Formula; Space group; Case; Method; Remark; log10 of the bromine solubility (atoms per host atom) at 100 °C; log10 of the bromine solubility (atoms per host atom) at 400 °C; log10 of the bromine solubility (atoms per host atom) at 800 °C
TiAl3; I4/mmm; interstitial Br, Br takes a site of Al and pushes that atom out, under 1 bar each of HBr and H2, if no compound forms; r²SCAN; not checked against measurements; -75.1; -43.6; -29.0
IrSi; Pnma; interstitial Br, Br takes a site of Si and pushes that atom out, under 1 bar of Br2, if no compound forms; r²SCAN; "not checked against measurements; the lowest interstitial has a host atom off its site, which may take a high barrier to reach; the small cell strains the interstitial, raising its energy"; -83.5; -48.1; -31.7
Ni2Al3; P-3m1; interstitial Br, Br takes a site of Ni and pushes that atom out, under 1 bar of Br2, if no compound forms; RPBE on rescaled r2SCAN geometries; "not checked against measurements; the lowest interstitial has a host atom off its site, which may take a high barrier to reach"; -48.8; -28.9; -19.6
RhAl; Pm-3m; Br interstitial (Br(i)), at 1 bar Br2, assuming no compound formation; r2SCAN+rVV10 on rescaled r2SCAN geometries; "not checked against measurements; the small cell strains the interstitial, raising its energy"; -132.2; -75.2; -48.7
Ta; Im-3m; Br–vacancy complex, equilibrium vacancies, 1 bar Br2, compound formation excluded; r²SCAN; not checked against measurements; -30.7; -18.3; -12.5
Pd; Fm-3m; Br trapped at a vacancy, vacancies in equilibrium, under 1 bar of Br2, if no compound forms; RPBE on rescaled r2SCAN geometries; "not checked against measurements; run without spin, though r2SCAN would give the crystal moments"; -23.1; -14.3; -10.1